DFT results

ordered SnS₀.₂Se₀.₈ (space group #139), (100) slab, d_slab = 8.4 Å by HISS → theoretical Eg^dir 1.478 eV
A15 niobium-germanium, Ta-for-Nb substitution (Ta_Nb), 1 out of 24 by r2SCAN → substitution energy 0.17 eV
ordered K₀.₄Li₀.₆Br (space group #12), (010) slab, d_slab = 6.3 Å by HISS → theoretical energy gap 5.44 eV
BeCdGe₂As₄ (space group #82) by r2SCAN → directionally averaged hole effective mass (harmonic mean) 0.130 mₑ, Hill shear modulus 41.68 GPa, Young's modulus (Voigt–Reuss–Hill average) 104.0 GPa, enthalpy of mixing ΔH_mix from the I-42d end members CdGeAs₂ and BeGeAs₂ 39.18 meV per atom, ν_VRH 0.248, polycrystalline longitudinal sound velocity 4.876 km s⁻¹
SrMnZrN3, (110) film, about 9 Å thick (on the ordered crystal's own axes) by PBEsol+DMFT → largest paramagnetic-state d-shell local moment at long times 2.070 μ_B, max. d-shell μ_inst 2.686 μ_B
HgZn7S8 (space group Cm), neutral S vacancy (site 1 of 8), 32-atom cell by r2SCAN → theoretical maximum bandgap in the neighbourhood of the Fermi energy 1.788 eV, theoretical E_gap (HOMO-LUMO) 1.788 eV
NiAgCu₂Al₆ (space group #156), (11-20) slab, d_slab = 8.3 Å by PBEsol → theoretical energy gap 0.00 eV
Sc₂GaSn₃ (space group #141), (001) slab, d_slab = 22.6 Å by r2SCAN+D3(BJ) → surface formation energy 1.13 J/m^2
CsRhSe₂ (space group #164), (11-20) slab, d_slab = 5.8 Å by r2SCAN → E_vac − EF 3.13 eV
Ta₃Mo₃C₄ (space group #99), neutral Ta vacancy (V_Ta) (site 2 of 3), periodic cell with 40 atoms by r2SCAN → electronic DOS in a window of about ±0.4 eV centered on the Fermi energy 0.454 states/eV per atom
Ni₃PtO₈ (space group #164) by vdW-DF-C09 → formation energy -0.95 eV per atom
GaAl₄P₄As (space group #8), (010) slab, d_slab = 3.9 Å by HSE06 → average nearest-neighbour interatomic distance 2.296 angstrom, geometric slab thickness excluding atomic radii 2.640 angstrom, minimum nearest-neighbour distance 2.279 angstrom
TaSn2 (space group P6422) by r2SCAN+SOC → electronic DOS in a window of about ±0.2 eV centered on the Fermi energy 0.463 states/eV per atom
D03 Fe₃Ge, Ni-for-Ge substitution (Ni_Ge), 1 out of 8 by OFR2 (remark: doubtful: it includes the strain energy of another functional's geometry) → substitution energy 0.84 eV
Hf₂Au₂In (space group #136), (101) slab, d_slab = 10.2 Å by PBEsol → electronic DOS in a window of about ±0.2 eV centered on the Fermi energy 0.627 states/eV per atom
Co2PdNi2 (space group R-3m) by PBEsol → transverse acoustic velocity vT in polycrystalline form 3.187 km s⁻¹, Debye characteristic temperature from elastic data 471.2 K
Cu₂HgSiSeTe₃ (space group #8), (010) slab, d_slab = 8.5 Å by HSE06 (remark: doubtful: the cells may differ in a second way, such as a distortion that only some of them made, so their differences needn't come from the stated change) → ionization potential 5.78 eV
Mg₂Ir₂Si (space group #127), (100) slab, d_slab = 9.1 Å by rev-vdW-DF2 → E_vac − EF 4.19 eV
MgSc₄Ag₅ (space group #123), (101) slab, d_slab = 9.8 Å by vdW-DF3-opt2 (remark: doubtful: it includes the strain energy of another functional's geometry) → surface formation energy 1.51 J/m^2
RbMgBO₃ (space group #198), neutral O vacancy (V_O), periodic cell with 24 atoms by r2SCAN → median photon energy hν for optical transitions 11.62 eV
Y₂PtCu₄Ga₃ (space group #115), neutral Pt-on-Ga antisite (Pt_Ga) (5-fold site), pure-element reservoirs, 30-atom supercell by BEEF-vdW (remark: doubtful: it includes the strain energy of another functional's geometry) → energy of formation -0.18 eV
ZrRuAl (space group #157) by rev-vdW-DF2 → electronic DOS in a window of about ±0.4 eV centered on the Fermi energy 0.686 states/eV per atom
CsYIn₂Cl₆ (space group #146), neutral In vacancy (V_In) (site 1 of 2), pure-element reservoirs, 30-atom supercell by PBEsol → energy of formation 0.88 eV
PuPt (space group Cmcm), neutral Pu-on-Pt antisite, 24-atom cell by LDA → electronic DOS in a window of about ±0.4 eV centered on the Fermi energy 3.336 states/eV per atom, spin polarization near the Fermi level 81.58 %, total spin moment ms of the cell 70.22 μ_B, maximum spin magnetic moment on a single atom 5.123 μ_B
TaSi₂C₃ (space group #8), neutral native Si interstitial (Siᵢ), periodic cell with 36 atoms by HSE06 → electronic DOS in a window of about ±0.4 eV centered on the Fermi energy 0.116 states/eV per atom
VIr₂Te₄Se₂ (space group #8) by PBEsol → average volume per atom 22.5 Å^3/atom
MoTaNbAlC3 (space group Pm) by r2SCAN → electronic DOS in a window of about ±0.4 eV centered on the Fermi energy 0.354 states/eV per atom, enthalpy of mixing ΔH_mix from the R3m end members MoNb₂AlC₃ and MoTa₂AlC₃ -0.850 meV per atom
In2Ga6As2Bi3Sb3 (space group C2) by r2SCAN → average bond length from Sb to its 4 closest atoms 2.705 angstrom, average bond length from Bi to its 4 closest atoms 2.765 angstrom
Ga₂CrAlO₆ (space group #146) by r2SCAN (remark: doubtful) → me* 0.41 mₑ
Co2FeAl (space group Fm-3m), Ag substituting for Fe, 1 in 8 by LDA (remark: doubtful: it includes the strain energy of another functional's geometry) → substitution energy 1.83 eV
GaAl₂P₂As (space group #8), neutral P vacancy (V_P) (next to 2 Al and 2 Ga), pure-element reservoirs, 36-atom supercell by PBEsol → energy of formation 3.63 eV
MoCr₄Ir (space group #216), neutral Mo-on-Ir antisite (Mo_Ir), pure-element reservoirs, 24-atom supercell by r2SCAN → energy of formation 0.92 eV